First-principles data

compound; space group; theory; remark; result
ZnZr2Sn; I4/mmm; HSE06; -; "elastic tensor component C13 79.86 GPa; elastic tensor component C33 163.4 GPa; elastic tensor component C44 91.41 GPa; VRH Poisson's ratio 0.273; isotropic aggregate V_P 4.931 km s⁻¹; transverse acoustic velocity v_T in polycrystalline form 2.755 km s⁻¹"
Sr4SnS5; I4/mmm; PBEsol; -; "elastic tensor component C13 18.55 GPa; elastic tensor component C33 125.7 GPa; elastic tensor component C44 21.51 GPa; VRH Poisson's ratio 0.252; isotropic aggregate V_P 4.948 km s⁻¹; transverse acoustic velocity v_T in polycrystalline form 2.850 km s⁻¹"
Be3CdSe2Te2; R3m; PBEsol; -; "elastic tensor component C13 33.73 GPa; elastic tensor component C33 133.0 GPa; elastic tensor component C44 27.02 GPa; VRH Poisson's ratio 0.275; isotropic aggregate V_P 4.444 km s⁻¹; transverse acoustic velocity v_T in polycrystalline form 2.474 km s⁻¹"
KSr2InBr6; R3; PBEsol; -; "elastic tensor component C13 14.99 GPa; elastic tensor component C33 18.73 GPa; elastic tensor component C44 7.12 GPa; VRH Poisson's ratio 0.370; isotropic aggregate V_P 2.669 km s⁻¹; transverse acoustic velocity v_T in polycrystalline form 1.213 km s⁻¹"
Mn5Al2; R-3m; PBEsol; doubtful; "elastic tensor component C13 135.8 GPa; elastic tensor component C33 383.5 GPa; elastic tensor component C44 82.27 GPa; largest single-site spin moment (m_max) 2.195 μB; VRH Poisson's ratio 0.292; isotropic aggregate V_P 6.872 km s⁻¹"
SrPb2Te3; P-3m1; rev-vdW-DF2; -; "elastic tensor component C13 29.84 GPa; elastic tensor component C33 58.05 GPa; elastic tensor component C44 36.29 GPa; VRH Poisson's ratio 0.252; isotropic aggregate V_P 3.221 km s⁻¹; transverse acoustic velocity v_T in polycrystalline form 1.856 km s⁻¹"
Ni2CuSn; I4/mmm; PBEsol; -; "elastic tensor component C13 163.4 GPa; elastic tensor component C33 200.5 GPa; elastic tensor component C44 91.36 GPa; unscreened plasma energy averaged over polarisation directions 6.421 eV; unscreened plasma energy in the basal plane 5.690 eV; Drude ħω_p (c-axis component) 7.679 eV"
Ti2ZnIn; P4/mmm; HSE06; -; "elastic tensor component C13 92.02 GPa; elastic tensor component C33 152.0 GPa; elastic tensor component C44 98.86 GPa; VRH Poisson's ratio 0.278; isotropic aggregate V_P 5.289 km s⁻¹; transverse acoustic velocity v_T in polycrystalline form 2.933 km s⁻¹"
Al2CS; P-4m2; PBEsol; -; "elastic tensor component C13 82.50 GPa; elastic tensor component C33 188.4 GPa; elastic tensor component C44 82.38 GPa; VRH Poisson's ratio 0.263; isotropic aggregate V_P 8.779 km s⁻¹; transverse acoustic velocity v_T in polycrystalline form 4.979 km s⁻¹"
MoCu2; I4/mmm; PBEsol; -; "elastic tensor component C13 179.2 GPa; elastic tensor component C33 234.7 GPa; elastic tensor component C44 128.7 GPa; VRH Poisson's ratio 0.342; isotropic aggregate V_P 5.563 km s⁻¹; transverse acoustic velocity v_T in polycrystalline form 2.728 km s⁻¹"
SrHfPd2; P4/mmm; HISS; -; "elastic tensor component C13 43.84 GPa; elastic tensor component C33 130.1 GPa; elastic tensor component C44 20.57 GPa; VRH Poisson's ratio 0.319; isotropic aggregate V_P 3.673 km s⁻¹; transverse acoustic velocity v_T in polycrystalline form 1.892 km s⁻¹"
NaBeAs; P-6m2; PBEsol; -; "elastic tensor component C13 4.29 GPa; elastic tensor component C33 63.78 GPa; elastic tensor component C44 10.45 GPa; VRH Poisson's ratio 0.240"
BaPt2Cd; R-3m; PBEsol; -; "elastic tensor component C13 14.48 GPa; elastic tensor component C33 90.83 GPa; elastic tensor component C44 10.74 GPa; VRH Poisson's ratio 0.308; isotropic aggregate V_P 3.040 km s⁻¹; transverse acoustic velocity v_T in polycrystalline form 1.600 km s⁻¹"
SrCa3S4; P4/mmm; PBEsol; -; "elastic tensor component C13 21.68 GPa; elastic tensor component C33 134.3 GPa; elastic tensor component C44 31.19 GPa; VRH Poisson's ratio 0.227; isotropic aggregate V_P 6.130 km s⁻¹; transverse acoustic velocity v_T in polycrystalline form 3.645 km s⁻¹"
MoNi2; P6/mmm; PBEsol; -; "elastic tensor component C13 129.8 GPa; elastic tensor component C33 529.1 GPa; elastic tensor component C44 73.09 GPa; VRH Poisson's ratio 0.318; isotropic aggregate V_P 6.393 km s⁻¹; transverse acoustic velocity v_T in polycrystalline form 3.304 km s⁻¹"
BeCd3ZnTe5; R3m; PBEsol; -; "elastic tensor component C13 30.39 GPa; elastic tensor component C33 86.34 GPa; elastic tensor component C44 15.61 GPa; VRH Poisson's ratio 0.328; isotropic aggregate V_P 3.448 km s⁻¹; transverse acoustic velocity v_T in polycrystalline form 1.746 km s⁻¹"